formula; case; method; remark; core-electron binding energy shift ΔCEBE of O 1s from the O mean in the defect-free film [eV]
amorphous InGaZnO4; "O atom (of a hydroxyl; neighbours Zn at 2.00 Å (which has 4 O), Zn at 2.15 Å (4 O), In at 2.18 Å (6 O); H at 0.979 Å; 0.98 Å from the defect) at interstitial H (charge +1; as a hydroxyl; nearest metals Zn at 2.5 Å, Zn at 2.5 Å, In at 2.6 Å, Zn at 2.7 Å and Ga at 3.1 Å)"; r²SCAN ΔSCF; "a learned potential made the glass; includes a lasting rearrangement of the glass; without the cell's charged background, about 0.2 eV higher per unit of positive charge"; 1.68